Computed values

Formula	Space group	Case	Method	Remark	Substitutional energy [eV]
GeCu2O4	C2/c	Zn substituting for Ge, 1 in 4	MS2	doubtful: it includes the strain energy of another functional's geometry	2.90
Ca2CuO3 (dicalcium cuprate)	Immm, orthorhombic	substitutional In on the Cu site, 1 in 5	DFT (r2SCAN)	-	0.59
Sr3Sc4O9	R3, rhombohedral	substitutional Pb on the Sc site (site 2 of 4), 1 in 8	DFT (r2SCAN)	-	7.66
SrB2MnO6	R-3, rhombohedral	substitutional N on the O site, 1 in 24	DFT (PBEsol)	-	4.35
Ga2Te5	I4/m	Pb substituting for Ga, 1 in 16	DFT (r2SCAN)	-	1.02
Nb5WC3	P3m1, trigonal	substitutional Zr on the W site, 1 in 4	DFT (r2SCAN)	-	-0.93
L12 TiPt3	Pm-3m	Li substituting for Pt, 1 in 24	MS-PBEl	-	0.62
In5AlAs4Sb2	P3m1, trigonal	substitutional Sn on the In site (site 2 of 5), 1 in 15	DFT (r2SCAN)	doubtful	1.05
Sc5SeS4	R-3m	Br substituting for Se, 1 in 4	DFT (r2SCAN)	-	1.30
Hf3Ti2Ge3	P63/mcm, hexagonal	substitutional Si on the Ge site, 1 in 12	DFT (r2SCAN)	-	-0.16
two-layer pseudowollastonite (CaSiO3)	C2/c	V substituting for Si (site 1 of 2), 1 in 6	DFT (PBEsol)	-	2.06
InGa3PSb3	R3m	Sn substituting for Ga, 1 in 12	PET-OMat-S (machine-learned potential)	-	0.54
YAlGe	I4/mmm, tetragonal	substitutional Zn on the Al site, 1 in 10	DFT (r2SCAN)	-	-0.04
Bi2Si3O9	P63/m, hexagonal	substitutional Li on the Bi site, 1 in 4	DFT (r2SCAN)	-	2.72
Ba3Mg2Zn	P4/mmm, tetragonal	substitutional Cd on the Zn site, 1 in 4	SevenNet-l3i5 (machine-learned potential)	-	-0.32
L21 NbCo2Al	-	substitutional Ga on the Al site, 1 in 8	r²SCAN+rVV10	-	0.39
Ti2Al2Hf2C5	R-3m, rhombohedral	substitutional Si on the C site (5-fold site), 1 in 15	DFT (LDA)	doubtful: it includes the strain energy of another functional's geometry	0.92
CuInSTe	Cc, monoclinic	substitutional Sb on the Te site, 1 in 8	PET-OMat-S (machine-learned potential)	-	0.84
phi-AgIn2	-	substitutional Cd on the Ag site, 1 in 8	r²SCAN+D3(BJ)	-	0.26
Ir2AuTe4	Fd-3m	P substituting for Te, 1 in 32	DFT (PBEsol)	-	0.17
Co7B3	P63mc	Mn substituting for Co (site 1 of 3), 1 in 28	hybrid DFT (HSE06)	doubtful: the cell isn't fully relaxed	0.16
Sr3Al2Sn4	C2/m, monoclinic	substitutional Ga on the Al site, 1 in 6	WC	doubtful: it includes the strain energy of another functional's geometry	-0.12
fergusonite YNbO4	C2/c	H substituting for O (4-fold site), 1 in 16	BEEF-vdW	-	5.42
RuB2	Pmmn	Mg substituting for Ru, 1 in 8	rev-vdW-DF2	doubtful: it includes the strain energy of another functional's geometry	2.68